First-principles data

According to LDA, trigonal GeBiSb3S7 [P3m1, No. 156] (remark: doubtful: the gap is so narrow that the bands may be crossed or inverted) has a computed band gap of 0.08 eV.
According to r²SCAN, orthorhombic HfTi3Si4 (hafnium titanium silicide) [Pmc2_1, No. 26] has an E_form of -0.80 eV per atom.
According to GGA-PBE, tetragonal HfCr2N3 (hafnium chromium nitride) [I4/mmm, No. 139] has a DOS near EF (about ±0.2 eV) of 0.362 states/eV per atom, a spin polarisation near the Fermi level of 23.77 % and a maximum site-projected spin moment of 2.404 Bohr magnetons.
At the PBE0@PBE level, trigonal AlGa2PAs2 [P3m1, No. 156] shows a computed min. direct gap of 2.238 eV.
According to GGA-PBEsol, orthorhombic SnGeSi2O8 [Pmmm, No. 47] (under uniaxial strain of +1.5% in the [010] direction) has a mean atomic volume of 9.4 Å^3/atom.
According to GGA-PBEsol, cubic Dy2Hf2O7 (dysprosium hafnium oxide) [Fd-3m, No. 227] (under uniaxial strain of +0.5% in the [110] direction) has a calculated density of 9.348 g/cc, a mean nearest-neighbour (NN) spacing of 2.109 Å, a minimum distance from O to its nearest neighbors of 2.053 Å, a maximum first-shell bond length around oxygen of 2.257 Å and an avg. transverse strain εT of -0.128 %.
At the r²SCAN level, monoclinic HfTaC2 (hafnium tantalum carbide) [Cm, No. 8] shows a lattice constant a of 10.17 Å, a cell length b of 4.532 Å, a lattice constant c of 6.431 Å, a calculated density of 13.59 g/cc, a mean nearest-neighbour (NN) spacing of 2.256 Å and an angle between the a and c axes of the conventional cell of 108.5 deg. When Ta0.5Hf0.5C (alloy, rock salt, Fm-3m) is measured, the density is 13.6 g/cm³ (X-ray diffraction).
At the vdW-DF-C09 level, rhombohedral Ga4AlP5 (gallium aluminum phosphide) [R3m, No. 160] shows a CBM effective mass of 0.34 m₀.
At the LDA level, rhombohedral KLiNb2O6 (potassium lithium niobium oxide) [R3, No. 146] shows an E_form of -2.88 eV per atom.
According to B3PW91, GeSi7 [Pm] (+2.4% uniaxial strain along [001]) has a computed min. direct gap of 1.639 eV.
According to GGA-PBEsol, tetragonal RuSrO3 [I4/mcm, No. 140] has an E_form of -1.91 eV per atom.
According to r2SCAN+D3(BJ), hexagonal ZrCl3 (zirconium chloride) [P6_3/mcm, No. 193] (+1.6% biaxial (0001) strain at constant perpendicular cell length) has a mean nearest-neighbour (NN) spacing of 2.546 Å, a minimum distance from Zr to its nearest neighbors of 2.546 Å and a maximum first-shell bond length around zirconium of 2.546 Å.
At the GGA-PBE level, hexagonal CrTi6C4Al [P-6m2, No. 187] (under biaxial strain of +1% in the (0001) plane) shows a lattice constant a of 3.089 Å, a lattice constant c of 18.44 Å, a calculated density of 4.514 g/cc, a mean nearest-neighbour (NN) spacing of 2.236 Å, a minimum distance from Cr to its nearest neighbors of 2.808 Å and a maximum first-shell bond length around chromium of 3.089 Å.
According to GGA-PBE, monoclinic LaY2LuO6 (lanthanum yttrium lutetium oxide) [Pm, No. 6] (+4.5% shear deformation between [001] and [010]) has a computed band gap of 3.97 eV.
According to MACE-MPA-0 (machine-learned potential), rhombohedral ZnMgGe2O6 [R3, No. 146] has an E_form of -1.92 eV per atom.
At the PET-MAD-S 1.6 (machine-learned potential) level, trigonal WSi2C3 [P3m1, No. 156] shows an E_form of 0.04 eV per atom.
According to GGA-PBEsol, trigonal TiWC (titanium tungsten carbide) [P3m1, No. 156] has an E_form of -0.52 eV per atom.
At the vdW-DF level, trigonal ZrOS [P3m1, No. 156] shows a softest optical mode frequency at q = 0 (negative if unstable) of 184.1 1/cm.
According to GGA-PBEsol, NbAsP [Cm] (-1.5% uniaxial strain along [010]) has a maximum first-shell bond length around arsenic of 3.339 Å and an avg. transverse strain εT of 0.320 %.
According to r²SCAN, InP (indium phosphide) has a computed min. direct gap of 0.855 eV. As measured, it has a band gap of 1.34 eV (zinc blende, 300 K).
At the GGA-PBE level, rhombohedral Zn4CdSSe4 [R3m, No. 160] (under uniaxial strain of -1.5% in the [0001] direction) shows an elastic strain energy of 1.581 meV/atom and a uniaxial stress (+ tensile, − compressive) of -1.330 GPa.
According to revTPSS, a two-dimensional structure of GaSe (gallium selenide) (remark: doubtful) has a hole eff. mass (directional harmonic avg.) of 3.048 m₀.
At the GGA-PBE level, orthorhombic Ti-V-Zn compound TiV4Zn3 [Ibam, No. 72] shows a lattice constant a of 9.868 Å, a cell length b of 9.893 Å and a lattice constant c of 4.685 Å.
According to PET-OMat-S (machine-learned potential), CdNi2O4 [I41/a] has a shear modulus (VRH average) of 38.78 GPa, a Young's modulus (Voigt–Reuss–Hill average) of 105.7 GPa and a structural energy difference relative to the Fd-3m form of -5.86 meV/atom.
According to r²SCAN, tetragonal In2AlAs3 (indium aluminum arsenide) [I-4m2, No. 119] has a softest optical mode frequency at q = 0 (negative if unstable) of 55.14 1/cm.
At the GGA-PBE level, tetragonal PrLa4Co10P10 (praseodymium lanthanum cobalt phosphide) [I4/mmm, No. 139] shows a lattice constant a of 3.796 Å and a lattice constant c of 55.17 Å.
At the r²SCAN level, tetragonal Cu-Pd-Sn compound CuPdSn [I4/mmm, No. 139] (remark: doubtful: it includes the strain energy of another functional's geometry) shows an E_form of -0.25 eV per atom.
At the GGA-PBE level, a sheet of InTe (+1% biaxial strain in its plane) shows a CBM effective mass of 0.14 m₀.
At the WC level, monoclinic SnSi2C3 [Cm, No. 8] (+1.5% biaxial (001) strain at constant perpendicular cell length) shows a computed min. direct gap of 1.318 eV.
At the B3LYP+D3(BJ)-ATM level, cubic In4Sb3P [P-43m, No. 215] shows a computed min. direct gap of 0.730 eV.
At the GGA-PBEsol level, tetragonal Sr2ZrTiO6 (strontium zirconium titanium oxide) [P4/mcc, No. 124] (under biaxial strain of +2% in the (001) plane) shows a strain perpendicular to the (001) plane of -1.115 %.
According to GGA-PBEsol, a sheet of Sn2NBr has a mean in-plane stiffness (2D Young's modulus) of 56.18 N/m.